First-principles data

Q: What does HSE06 hybrid DFT give for a single N-for-O substitution in a low-density model of amorphous InGaZnO4 at 5.53 g/cm³ (mean over 3 sites with 2 In + 1 Ga + 1 Zn around the defect's anion, Fermi level at the conduction band minimum, against ½N2 and ½O2) (remark: a learned potential made the glass; not checked against measurements, and a related check on crystals missed)?
A: The defect formation energy, q = -1 is 3.67 eV.